We ran LAK on CaCu5-type Cu5La (space group P6/mmm) (remark: not checked against measurements) and found that its ρ₀λ product along a (constant mean free path approximation) is 13.8 ×10⁻¹⁶ Ω m², its resistivity–mean free path product for transport along c, constant-λ approximation is 6.74 ×10⁻¹⁶ Ω m² and its orientation-averaged ρ₀λ figure of merit in the constant-mean-free-path approximation is 10.2 ×10⁻¹⁶ Ω m².